Within r2SCAN with semicore states, a Ga atom (bonded to 4 O at 1.80 to 1.92 Å) in a-InGaZnO4 (quenched sample no. 1, free of defects) (remark: such values missed their lab check; a learned potential made the glass) is found to have a C_Q(⁷¹Ga) of 14.0 MHz. Within r2SCAN with HSE06 band edges, a Ge-for-In substitution in bixbyite In2O3 (Wyckoff 8a site with 6 O neighbours, mean distance 2.18 Å, chemical potentials set to the elemental phases) (remark: not checked against measurements) is found to have a formation energy for E_F in the middle of the band gap of -0.71 eV and an equilibrium charge state for a mid-gap Fermi level of 1 e. The reaction HF(g) → HF(surface, split or whole) on initially clean GaN(10-10) with 3.0 adsorbed HF molecules per nm² (lateral cell area of 0.99 nm²) was studied in RPBE//r2SCAN+rVV10 (remark: not checked against measurements), where its mean ΔE_rxn from zero up to this coverage equals -2.33 eV and its ΔE_r averaged over the coverage interval starting at 2.0 nm⁻² and ending at this coverage equals -2.06 eV. Within DFT (PBEsol), N at the coincidence interface of Ir(111) with N-terminated wurtzite AlN(000-1) (area per solute 0.77 nm², supercell with 4:3 surface cells, rotation angle 30°, in-plane strains in AlN of 1% and 1%) (remark: the same calculation in r2SCAN missed its lab check; an idealized interface, with no sites tried inside the AlN) is found to have a Rice-Wang ΔW_sep per solute, solute retained on the cleaved Ir surface (< 0 embrittling) of -2.74 eV. Within rev-vdW-DF2//r2SCAN+rVV10, the reaction Mo(PhEt)2 → C16H19Mo* + H* (by C-H scission; Mo(PhEt)2 = bis(ethylbenzene)molybdenum) on bare Ru(0001) (1.01 nm² cell) (remark: not checked against measurements; a structure isn't fully relaxed) is found to have a reaction energy before product desorption, relative to the separated reactants, with the surface annealed of -3.22 eV. Within transition-state theory on HSE06-D3(BJ)//r2SCAN+rVV10, the reaction BH2* → BH* + H* (decomposition of an adsorbed fragment; the group's H moves to a surface Si atom that is three or more bonds from its site, and its B atom bonds to a surface Si atom that is two bonds from its site) at the two atoms of one dimer (Si-BH2 and Si-H) on otherwise adsorbate-free Si(001)-(2×1) (2.36 nm² slab cell) (remark: r2SCAN+rVV10 missed its lab check on barriers; a bare dimer is flat rather than buckled in some state; a spin crossing wasn't calculated; a structure isn't fully relaxed; its electronic state is in doubt; the surface rearranged as it relaxed) is found to have a log k (base 10, s⁻¹), 400 °C of -0.5, a log k (base 10, s⁻¹), 600 °C of 2.7, a log k (base 10, s⁻¹), 800 °C of 4.8 and a log k (base 10, s⁻¹), 1000 °C of 6.2. the anatase phase of TiO2 ((112)-oriented film under -0.5% biaxial strain, space group C2/c) was studied in r2SCAN+rVV10 (remark: not checked against measurements), where its strain energy E_strain relative to the zero-stress cell equals 1.3 meV per formula unit and its mean in-plane stress (positive for tension) equals -1.2 GPa. Within CCSD(T)//ωB97X-D3(BJ), the gas-phase dissociative ionization e⁻ + Ag(CNMe) → Ag + CNMe⁺ + 2 e⁻ (CNMe: methyl isocyanide) (remark: not checked against measurements) is found to have a thermodynamic threshold (T = 0 K) of 11.55 eV. one HCl molecule on free-standing monolayer h-BN with a triangular nine-atom hole (six B and three N) whose 9 rim atoms each carry one H was studied in RPBE-D3(0) on r2SCAN+rVV10 geometries (remark: r2SCAN+rVV10 missed its lab check on the few such cases measured; the molecule can also react with the sheet), where its energy of physisorption (negative if energetically favourable) equals -0.450 eV. Within a collision-limit estimate on CCSD(T)//PBE0-D3(BJ), the gas-phase reaction ZrF3(OH) → ZrF2(OH) + F (remark: not checked against measurements) is found to have a log10 of the upper limit to the high-pressure-limit rate constant (s⁻¹) at 200 °C of -54.3, a log10 of the upper limit to the high-pressure-limit rate constant (s⁻¹) at 300 °C of -41.8 and a log10 of the upper limit to the high-pressure-limit rate constant (s⁻¹) at 400 °C of -33.1. Within r2SCAN+rVV10, hydroxylated monoclinic HfO2(-111), with 2.3 terminal OH and 2.3 bridging OH per nm², after replacing 1.5 OH per nm² by F (1.31 nm² cell) is found to have a number of severed backbonds in the slab cell of 0.0. the gas-phase ligand exchange Pt(MeCp)(CH3)3 + AlH3 → PtH(MeCp)(CH3)2 + AlH2(CH3) was studied in ωB97X-D3(BJ), where its d(Pt–H) of the new bond in the first product equals 1.54 angstrom, its MBO of the newly formed Pt–H bond in product 1 equals 0.87, its Hirshfeld partial charge on the Pt atom of the first product equals 0.41 e, its length of the newly formed Al–C bond in the second product equals 1.95 angstrom, its Mayer bond order (MBO) of the newly formed Al–C bond in the second product equals 1.07 and its Hirshfeld charge on Al in the second product equals 0.52 e. non-polar orthorhombic (Pbcn) HfO2 with Al on 12.5% of the cation sites and compensating vacancies on 3.12% of the O sites, with the dopants filling adjacent cation planes in turn, normal to the polar phase's b axis (stress-free, Hf28Al4O62 cell) was studied in DFT (PBEsol) (remark: not checked against measurements), where its energy relative to the polar orthorhombic Pca2_1 phase equals 61.1 meV per formula unit. aqueous-phase [Hf(C2H6O7P2)(H2O)6]2+ (square antiprismatic, singlet, ligand bound by 2 phosphoryl O, protonated at alcohol O and phosphoryl O ×2; ligand, in any protonation state: 1-hydroxyethane-1,1-diphosphonate) was studied in ωB97M-V/SMD//B3LYP-D4 with no outer waters, where its IAO partial charge of Hf equals 1.80 e, its intrinsic atomic orbital charge on the 1-hydroxyethane-1,1-diphosphonate ligand equals -1.06 e, its mean net charge per inner-sphere water molecule in the intrinsic atomic orbital basis equals 0.21 e and its highest IAO charge on any H atom equals 0.451 e. the aqueous cleavage of the In-As bond of In(OH)2(H2O)-AsH2 (a cluster model of InAs) by acid hydrolysis with H3O⁺ (3 further explicit waters, etchant at 1 mol/L, hydrolysis) was studied in ωB97M-V/SMD//B3LYP-D4 (remark: this method missed its lab check; the metal has fewer neighbors than in many solids, so may react far more easily than its film; the metal may hold too few waters; ωB97M-V's barriers on metals are below measured ones), where its gas-phase electronic contribution to the activation free energy at 25 °C equals 176.9 kJ mol⁻¹, its implicit solvation term in ΔG‡ (25 °C) equals -53.2 kJ mol⁻¹, its zero-point energy contribution to the Gibbs free energy of activation at 25 °C equals -18.9 kJ mol⁻¹, its thermal enthalpy contribution to the Gibbs free energy of activation at 25 °C equals -1.9 kJ mol⁻¹ and its −TΔS‡ at 25 °C equals 2.8 kJ mol⁻¹. Cl2 adsorbed on OH-terminated 4H-SiC(0001), with one OH on each top Si atom (associative (non-dissociative) adsorption at 1.02 nm⁻²) was studied in r2SCAN+rVV10 (remark: an idealized termination), where its deformation energy of the substrate equals 0.02 eV, its energy cost of distorting the adsorbate from its free geometry to its adsorbed geometry equals 0.00 eV, its adsorbate-surface interaction energy relative to the deformed fragments equals -0.29 eV, its E_ads,nl (nonlocal dispersion part of the adsorption energy) equals -0.13 eV, its zero-point energy change upon adsorption (ΔZPE) equals 0.02 eV and its highest harmonic vibrational frequency of the adsorbate equals 518 1/cm.